Simulation summary

## gaseous Zn(nacnac)2, nacnac: N,N'-dimethyl-2,4-pentanediiminato
PBE0-D3(BJ) results
Zn-N internuclear separation (center-ligand): 1.974 Å
IAO atomic charge at the Zn centre: 1.46 e
QTAIM charge on the central Zn: 1.21 e

## gaseous Zn(NHtBu)2, name: bis(tert-butylamido)zinc
ωB97X-D3(BJ) results
centre-to-ligand Zn–N distance: 1.809 Å
bond angle ∠(N–Zn–N): 177 °

## gaseous Zn(NHMe)⁻, singlet, anion of: (methylamido)zinc
ωB97X-D3(BJ) results
distance between the zinc and nitrogen atoms: 1.998 Å

## gaseous Zn(NEtMe)2, name: bis(ethylmethylamido)zinc
ωB97X-D3(BJ) results
centre-to-ligand Zn–N distance: 1.809 Å
bond angle ∠(N–Zn–N): 179 °